| Compound | Symmetry | Case | Theory | Remark | Result | experiment |
|---|---|---|---|---|---|---|
| AgInSiSe4 | I-4 | temperature: 300 K | r2SCAN+rVV10 | - | lattice contribution to the thermal conductivity 2.1 W/m-K; lattice contribution to thermal conductivity in the isotopically pure limit 2.1 W/m-K; lattice thermal conductivity at a grain size of 100 nm 1.2 W/m-K; thermal diffusivity due to phonons 1.4 mm²/s; ρc_v 1.52 MJ/(m³ K); heat-capacity-weighted relative anharmonic linewidth (% of phonon frequency) 2.2 | - |
| Sr2CaSe3 | P-3m1 | at 600 K | r2SCAN+rVV10 | - | lattice thermal conductivity along the a axis 4.1 W/m-K; lattice thermal conductivity along the b axis 4.1 W/m-K; c-axis lattice thermal conductivity 4.1 W/m-K | - |
| AgBiZrS4 | Imma | at 300 K | r2SCAN | - | lattice thermal conductivity along the a axis 1.9 W/m-K; lattice thermal conductivity along the b axis 1.7 W/m-K; c-axis lattice thermal conductivity 1.8 W/m-K | - |
| BaAl4O7 | Pnma | temperature: 300 K | r2SCAN | - | lattice thermal conductivity along the a axis 2.1 W/m-K; lattice thermal conductivity along the b axis 1.5 W/m-K; c-axis lattice thermal conductivity 2.7 W/m-K | - |
| CaCu3O4 | Cmmm | temperature: 300 K | r2SCAN | - | lattice thermal conductivity along the a axis 7.7 W/m-K; lattice thermal conductivity along the b axis 7.0 W/m-K; c-axis lattice thermal conductivity 3.5 W/m-K | - |
| Ag6GeO4(SeO4) | I41/amd | temperature: 300 K | r2SCAN | - | lattice thermal conductivity along the a axis 1.0 W/m-K; lattice thermal conductivity along the b axis 1.0 W/m-K; c-axis lattice thermal conductivity 0.97 W/m-K | - |
| Tb2OSeF2 | P63/m | temperature: 300 K | r2SCAN | - | lattice thermal conductivity along the a axis 2.1 W/m-K; lattice thermal conductivity along the b axis 2.1 W/m-K; c-axis lattice thermal conductivity 6.2 W/m-K | - |
| BaMn2FeSi2O9 | C2 | at 300 K | r2SCAN+U | - | lattice contribution to the thermal conductivity 1.5 W/m-K; lattice contribution to thermal conductivity in the isotopically pure limit 1.5 W/m-K; lattice thermal conductivity at a grain size of 100 nm 1.4 W/m-K; thermal diffusivity due to phonons 0.62 mm²/s; ρc_v 2.37 MJ/(m³ K); heat-capacity-weighted relative anharmonic linewidth (% of phonon frequency) 5.4 | - |
| MnSn(BO3)2 | R-3 | temperature: 300 K | r2SCAN+U | - | lattice thermal conductivity along the a axis 12 W/m-K; lattice thermal conductivity along the b axis 12 W/m-K; c-axis lattice thermal conductivity 8.1 W/m-K | - |
| LaSbO4 | C2/c | temperature: 300 K | r2SCAN | - | lattice contribution to the thermal conductivity 7.2 W/m-K; lattice contribution to thermal conductivity in the isotopically pure limit 7.2 W/m-K; lattice thermal conductivity at a grain size of 100 nm 4.7 W/m-K; thermal diffusivity due to phonons 3.1 mm²/s; ρc_v 2.31 MJ/(m³ K); heat-capacity-weighted relative anharmonic linewidth (% of phonon frequency) 1.7 | - |
| trilayer nickelate La4Ni3O8 | - | temperature: 600 K | r2SCAN+U | - | lattice contribution to the thermal conductivity 2.7 W/m-K; lattice contribution to thermal conductivity in the isotopically pure limit 2.7 W/m-K; lattice thermal conductivity at a grain size of 100 nm 2.4 W/m-K; thermal diffusivity due to phonons 0.95 mm²/s; ρc_v 2.86 MJ/(m³ K); heat-capacity-weighted relative anharmonic linewidth (% of phonon frequency) 6.8 | - |
| Ba6P3O | Cmc21 | temperature: 300 K | r2SCAN+rVV10 | metallic, and in good metals electrons carry most of the heat; the lattice part leaves out scattering by electrons, so may be too high | lattice contribution to the thermal conductivity 1.1 W/m-K; lattice contribution to thermal conductivity in the isotopically pure limit 1.1 W/m-K; lattice thermal conductivity at a grain size of 100 nm 0.84 W/m-K; thermal diffusivity due to phonons 1.0 mm²/s; ρc_v 1.10 MJ/(m³ K); heat-capacity-weighted relative anharmonic linewidth (% of phonon frequency) 3.1 | - |
| kyanite (Al2SiO5) | P-1 | temperature: 600 K | r2SCAN | - | lattice thermal conductivity along the a axis 11 W/m-K; lattice thermal conductivity along the b axis 9.9 W/m-K; c-axis lattice thermal conductivity 11 W/m-K | - |
| CaMgSi | Pnma | temperature: 600 K | r2SCAN | - | lattice thermal conductivity along the a axis 2.9 W/m-K; lattice thermal conductivity along the b axis 2.9 W/m-K; c-axis lattice thermal conductivity 2.7 W/m-K | - |
| CaMg3Si4O12 | C2 | temperature: 600 K | r2SCAN | - | lattice thermal conductivity along the a axis 2.8 W/m-K; lattice thermal conductivity along the b axis 2.4 W/m-K; c-axis lattice thermal conductivity 4.9 W/m-K | - |
| Pr2Te4O11 | C2/c | at 300 K | r2SCAN | - | lattice contribution to the thermal conductivity 1.9 W/m-K; lattice contribution to thermal conductivity in the isotopically pure limit 1.9 W/m-K; lattice thermal conductivity at a grain size of 100 nm 1.5 W/m-K; thermal diffusivity due to phonons 0.92 mm²/s; ρc_v 2.10 MJ/(m³ K); heat-capacity-weighted relative anharmonic linewidth (% of phonon frequency) 2.7 | - |
| Sm2O2S | P-3m1 | temperature: 600 K | r2SCAN | - | lattice thermal conductivity along the a axis 7.6 W/m-K; lattice thermal conductivity along the b axis 7.6 W/m-K; c-axis lattice thermal conductivity 5.3 W/m-K | - |
| Mn3TiO8 | P63mc | temperature: 600 K | r2SCAN+U | - | lattice contribution to the thermal conductivity 9.3 W/m-K; lattice contribution to thermal conductivity in the isotopically pure limit 9.3 W/m-K; lattice thermal conductivity at a grain size of 100 nm 5.9 W/m-K; thermal diffusivity due to phonons 2.6 mm²/s; ρc_v 3.60 MJ/(m³ K); heat-capacity-weighted relative anharmonic linewidth (% of phonon frequency) 1.9 | - |
| Lu2Ti2O7 | C2/m | temperature: 600 K | r2SCAN | - | lattice contribution to the thermal conductivity 3.0 W/m-K; lattice contribution to thermal conductivity in the isotopically pure limit 3.0 W/m-K; lattice thermal conductivity at a grain size of 100 nm 2.4 W/m-K; thermal diffusivity due to phonons 1.1 mm²/s; ρc_v 2.69 MJ/(m³ K); heat-capacity-weighted relative anharmonic linewidth (% of phonon frequency) 6.3 | - |
| Tm2Cu(SO4)2(TeO3)2 | P-1 | temperature: 300 K | r2SCAN | - | lattice contribution to the thermal conductivity 2.1 W/m-K; lattice contribution to thermal conductivity in the isotopically pure limit 2.1 W/m-K; lattice thermal conductivity at a grain size of 100 nm 1.7 W/m-K; thermal diffusivity due to phonons 0.92 mm²/s; ρc_v 2.26 MJ/(m³ K); heat-capacity-weighted relative anharmonic linewidth (% of phonon frequency) 2.6 | - |
| cinnabar-type HgSe | - | temperature: 300 K | r2SCAN+rVV10 | - | lattice thermal conductivity along the a axis 0.59 W/m-K; lattice thermal conductivity along the b axis 0.59 W/m-K; c-axis lattice thermal conductivity 0.80 W/m-K | HgSe (F-43m): thermal conductivity 0.01 W/(cm K), or 1 W/(m K) (300 K, lattice part), thermal conductivity 1 W/(m K) (300 K) |
| graphite (C) | P63/mmc | temperature: 600 K | r2SCAN+rVV10 | - | lattice thermal conductivity along the a axis 610 W/m-K; lattice thermal conductivity along the b axis 610 W/m-K; c-axis lattice thermal conductivity 4.3 W/m-K | - |
| ZnGa2Se2S2 | C2 | at 600 K | r2SCAN | - | lattice contribution to the thermal conductivity 4.9 W/m-K; lattice contribution to thermal conductivity in the isotopically pure limit 5.0 W/m-K; lattice thermal conductivity at a grain size of 100 nm 2.9 W/m-K; thermal diffusivity due to phonons 2.7 mm²/s; ρc_v 1.79 MJ/(m³ K); heat-capacity-weighted relative anharmonic linewidth (% of phonon frequency) 2.4 | - |
| Nd3CuSiS7 | P63 | temperature: 600 K | r2SCAN | - | lattice thermal conductivity along the a axis 1.2 W/m-K; lattice thermal conductivity along the b axis 1.2 W/m-K; c-axis lattice thermal conductivity 1.6 W/m-K | - |